At the DFT-PBEsol level, Nb1 O10 P2 Sb1 [P4mm] (remark: doubtful: the cell and its end members may not have kept one structure) shows an alloy formation enthalpy from the P4/nmm parent compounds NbPO$_{5}$ and SbPO$_{5}$ of 3.102 meV/atom.